According to PBEsol, the Ga_Si defect in distrontium silicate (space group Fddd) (1 in 6) has a total spin magnetic moment of the cell of 0.969 μ_B and a largest local magnetic moment (spin contribution) of 0.099 μ_B.

At the WC level, Fe3PtNi4 (space group Cmmm) (remark: doubtful: it includes the strain energy of another functional's geometry) shows a formation energy from the elements of -0.10 eV/atom.

According to HSE06, the Cs1 Se4 Tl1 Y2(11-20) surface (space group P-6m2) (4.1 Å film) has a calculated E_g (direct) of 3.316 eV.

According to rVV10, a two-dimensional crystal of Sn2 Te3 (space group R-3m) (3 layers) has a work function φ of 5.10 eV.

At the PET-OMat-S (machine-learned potential) level, a neutral H interstitial in Ba3As2P (space group P-62m) (36-atom cell, from the pure elements) shows an energy of formation of 0.23 eV.

At the AM05+U level, ilmenite-type nickel titanium trioxide (remark: not the ground state) shows a largest local magnetic moment (spin contribution) of 1.768 μ_B. In experiments on NiTiO3 (R-3), the ordered moment is 2.2 μB (trigonal, for Ni, 4.2 K).

According to r2SCAN+D3(BJ)-ATM, B1 Pd2 Pt6 (space group Fm-3m) has a DOS within ~0.4 eV of E_F of 1.199 states/eV per atom.

According to SOGGA, Pt substituting for Li (next to 1 As, 3 Li and 2 Sb) in Cs2Li4AsSb (space group Pmm2) (1 in 16) (remark: doubtful) has a total spin magnetic moment of the cell of 0.500 μ_B and a largest local magnetic moment (spin contribution) of 0.128 μ_B.

According to PBEsol, Ga2 Sc3 Zn7 (space group C2/m) has a DOS within ~0.4 eV of E_F of 0.620 states/eV per atom.

According to PET-MAD-S 1.6 (machine-learned potential), the Si_Se defect in 1T-titanium(IV) selenide (1 in 18) (remark: doubtful: it includes the strain energy of another functional's geometry) has a substitution energy E_sub of 3.70 eV.

At the r2SCAN+SOC level, HfTi2NbN4 (space group Cmmm) shows a DOS within ~0.4 eV of E_F of 0.409 states/eV per atom.

According to PBEsol, the neutral Arᵢ defect in copper iron diselenide (space group P-42m) (32-atom cell, from the pure elements) has an energy of formation of 3.16 eV.